Computed values

tetragonal Cs$_3$TcH$_8$ (cesium technetium hydride) (space group I-42m, No. 121) | r²SCAN shifted to the HSE06 gap | direct absorption edge (α = 1 μm⁻¹): 3.42 eV | computed E$_{onset}$ − E$_g$: 0.25 eV | direct absorption edge (α = 10 μm⁻¹): 5.67 eV | direct absorption coefficient at 589 nm: 0.00 per μm | ideal solar conversion efficiency of a 0.5 micron thick PV cell without phonon-assisted absorption: 1.5 %
Tl2ZnPdF6 (space group P4/mmm) | r²SCAN shifted to the HSE06 gap | direct absorption edge (α = 1 μm⁻¹): 3.66 eV | computed E$_{onset}$ − E$_g$: 0.07 eV | direct absorption edge (α = 10 μm⁻¹): 3.84 eV | direct absorption coefficient at 589 nm: 0.00 per μm | ideal solar conversion efficiency of a 0.5 micron thick PV cell without phonon-assisted absorption: 0.7 %